Computed values

Crystal & Symmetry & System & Theory & Result \\
\hline
Ni$_{2}$Cu$_{2}$CdGe (nickel copper cadmium germanide) & P$\bar{6}$m2 & - & GGA-PBE & density of electronic states g(E) within roughly 0.2 eV on either side of the Fermi level 0.516 states/eV per atom \\
CdZnCl$_{4}$ (cadmium zinc chloride) & - & 2D sheet & HSE06 hybrid DFT & computed E$_{g}$^dir 5.721 eV \\